{"compound": "CH₃CH₂I* dissociation into CH₂CH₂I* + H* on the Rh(111) surface at an acac coverage of 1.9 nm⁻²", "system": "1.57 nm² cell, acac: acetylacetonate", "method": "optB88-vdW//rev-vdW-DF2", "remark": "the same calculation in rev-vdW-DF2 missed its lab check on clean surfaces' barriers; an adsorbed state may be short-lived", "reverse barrier referenced to the products adsorbed separately [eV]": 0.63}